DFT results

Crystal & Space group & Theory & Calculated band gap [eV] \\
\hline
Na17CaMg18RhBi17 & Cm & hybrid DFT (HSE06) & 0.0 \\